Computed values

According to PBE0, Sr2SnI6 [R-3m] has a theoretical band gap Eg of 3.2 eV.

At the PBE+U level, triclinic Cu2MnO2F [P-1] shows a cell volume per atom of 12 Å3/atom.